* InGaZnO$_4$ with an amorphous structure, O atom (bonded to 2 Ga and 1 Zn; 2.53 Å from the defect) at interstitial H (charge -1; as H on metal; nearest metals Ga at 1.7 Å, Zn at 1.7 Å, Zn at 2.8 Å, Ga at 3.1 Å and Zn at 3.2 Å): HSE06 on r2SCAN geometries (remark: such values missed their lab check; a learned potential made the glass; usually not the lowest form at this charge) nuclear quadrupole coupling constant C_Q of ¹⁷O 6.52 MHz